We ran r2SCAN+D3(BJ) on fluorite calcium fluoride (started as Immm) and found that its E − E_fluorite is 0.000 meV/atom. We ran optB88-vdW on cubic barium fluoride (started as C2/m) and found that its E − E_fluorite is 0.000 meV/atom. We ran RPA@r2SCAN on Ni2In-type strontium fluoride and found that its E − E_fluorite is 149.2 meV/atom.